compound & space group & method & E_mix (ref. ScGaNb2O8 and AlGaNb2O8, both P-1) [meV per atom] \\
\hline
triclinic AlGa2Nb4O16Sc & P1 & r²SCAN & 6.008 \\